Calculated properties

Within PBEsol+DMFT, Ca2HfVSb4 (P2/m) (on the lattice of Ca2HfZrSb4) is found to have a maximum PM-phase persistent d-shell moment of 2.177 Bohr magnetons and a largest instantaneous d-electron local moment of 2.633 Bohr magnetons.

Sc2RuIn (P4/mmm) (at 1.5 GPa) was studied in PBEsol+DMFT, where its maximum PM-phase persistent d-shell moment equals 0.000 Bohr magnetons, its largest instantaneous d-electron local moment equals 1.452 Bohr magnetons and its quasiparticle mass enhancement factor m*/mb equals 1.030.

ZrFePt2 (C2/m) was studied in PBEsol+DMFT, where its maximum PM-phase persistent d-shell moment equals 1.903 Bohr magnetons and its largest instantaneous d-electron local moment equals 2.375 Bohr magnetons.

Within PBEsol+DMFT, Ni2AgGa2 (P-3m1) is found to have a maximum PM-phase persistent d-shell moment of 0.060 Bohr magnetons, a largest instantaneous d-electron local moment of 0.967 Bohr magnetons and a quasiparticle mass enhancement factor m*/mb of 1.229.

Within PBEsol+DMFT, SrRu2Si2 (I4/mmm) is found to have a maximum PM-phase persistent d-shell moment of 0.050 Bohr magnetons, a largest instantaneous d-electron local moment of 1.393 Bohr magnetons and a quasiparticle mass enhancement factor m*/mb of 1.079.

Within PBEsol+DMFT, Al3W2Mo (P2/m) is found to have a maximum PM-phase persistent d-shell moment of 0.082 Bohr magnetons, a largest instantaneous d-electron local moment of 1.720 Bohr magnetons and a quasiparticle mass enhancement factor m*/mb of 1.027.

Within PBEsol+DMFT, AlNiPt2 (P4/mmm) is found to have a maximum PM-phase persistent d-shell moment of 0.311 Bohr magnetons, a largest instantaneous d-electron local moment of 1.036 Bohr magnetons and a quasiparticle mass enhancement factor m*/mb of 1.683.

Within PBEsol+DMFT, CoPt4Ni (P4/mmm) (+2.25% uniaxial strain along [100]) is found to have a maximum PM-phase persistent d-shell moment of 1.335 Bohr magnetons, a largest instantaneous d-electron local moment of 1.806 Bohr magnetons and a quasiparticle mass enhancement factor m*/mb of 2.115.